{"compound": "H-transfer step from adsorbed CH3C(C)C(CH3)CO to the Ru(10-15) surface, CH3C(C)C(CH3)CO* → CH2C(C)C(CH3)CO* + H*", "method": "r²SCAN+rVV10//rev-vdW-DF2", "remark": "not checked against measurements", "reaction energy with each species adsorbed separately [eV]": -0.66}
{"compound": "Si(100)(2×1)-H, one H atop each dimer atom", "system": "etch step (*Si)SiCl3 → *SiCl + SiCl2(g) (SiCl2 leaving; once the site has reacted with 2 HCl), 1.18 nm² surface cell", "method": "ωB97M-V//r²SCAN+rVV10 with a CCSD(T) cluster correction", "remark": "r2SCAN+rVV10 missed its lab check on desorption", "E_rxn to the isolated products [eV]": 1.89, "energy to desorb the gaseous product [eV]": 0.37}
{"compound": "Mo (110), bare", "system": "reaction MoCl5 → MoCl4* + Cl* at a full inhibitor layer of acetylacetone (enol) (bound by Hacac → C5H7O2* + ½ H2; 3.3 per nm²), less one molecule per cell,, 1.54 nm² supercell", "method": "rev-vdW-DF2//r²SCAN+rVV10", "remark": "not checked against measurements", "reaction energy with the products still adsorbed, referenced to the separated reactants [eV]": -2.59}
{"compound": "dissociation of adsorbed cyclo[C(CH2CH3)(O)CHCHCHCH] into adsorbed EtCp and adsorbed O on the Ir(211) surface", "method": "r²SCAN+rVV10//rev-vdW-DF2", "remark": "not checked against measurements", "reaction energy with each species adsorbed separately [eV]": -0.99}
{"compound": "unpassivated clean InP(110) surface", "system": "reaction Sb (adatom) + P (top layer) → Sb (top layer) + P (adatom) (an adatom's exchange into the top layer), 1.47 nm² surface cell", "method": "HSE06-D3(BJ)//r²SCAN+rVV10", "remark": "not checked against measurements", "reaction energy (negative = exothermic) [eV]": 0.74}
{"compound": "methylated a-SiO2 representing SiOCH, with surface densities of 2.8 nm⁻² for Si-CH3 and 1.4 nm⁻² for OH", "system": "reaction O-H* + HfCp(NMe2)3 → O-Hf(NMe2)3* + CpH (HfCp(NMe2)3 = (cyclopentadienyl)tris(dimethylamido)hafnium), 1.45 nm² supercell", "method": "ωB97M-V//r²SCAN+rVV10", "remark": "not checked against measurements; one patch of a glass that a learned potential made; the gaseous product is hardly bound there; the slab may have a lower form", "reaction energy with the products still adsorbed, referenced to the separated reactants [eV]": -0.56}
{"compound": "dissociation of adsorbed SiCl2I into adsorbed SiClI and Cl on Si/Ti-terminated C54 TiSi2(131) (a < b < c setting)", "method": "r²SCAN+rVV10//rev-vdW-DF2", "remark": "not checked against measurements", "reaction energy with each species adsorbed separately [eV]": -1.35}
{"compound": "elementary step MoF5* + SiH3* → MoF4* + SiH3F* on Si-terminated tetragonal MoSi2(112)", "method": "RPBE//rev-vdW-DF2", "remark": "this method puts whole depositions too far uphill", "reaction energy with each species adsorbed separately [eV]": 0.08}